Sc$_6$Si$_2$BiSe$_3$ (C2/m)
functional: r²SCAN
ε$_2$^inter(0.5 eV): 2.0
ε$_2$^inter(0.75 eV): 5.8
ε$_2$^inter(1 eV): 11
ε$_2$^inter(1.25 eV): 15
ε$_2$^inter(1.5 eV): 16
ε$_2$^inter(2 eV): 13

Sn$_4$AuAg (P2/m)
functional: r²SCAN
ε$_2$^inter(3 eV): 6.4
ε$_2$^inter(5 eV): 3.8